{"compound": "H at a regular Si–Si bond near the interface of SiO₂ on relaxed (unstrained) Si₀.₅Ge₀.₅(001)", "system": "distance from interface 2 into the Si₀.₅Ge₀.₅: 0.7 Å", "method": "TASK", "remark": "one site in one model; a metastable level in HSE06; the passivant doesn't stay bonded at the defect; the same calculation in HSE06 missed its lab check", "thermodynamic charge-state transition energy (0/-1) from the valence band top of Si₀.₅Ge₀.₅ [eV]": 0.44}
{"compound": "Si vacancy near the interface of pseudomorphic Si₀.₅Ge₀.₅ on Si(001)", "system": "4.8 Å into the Si from interface 1, at a site bonded to 4 Si", "method": "r2SCAN meta-GGA", "remark": "one site in one model; one charge is only metastable; a nearby site is lower; a lower state of another sort isn't counted; the same calculation in HSE06 missed its lab check", "thermodynamic charge-state transition energy (+2/+1) from the valence band top of Si₀.₅Ge₀.₅ [eV]": -0.45}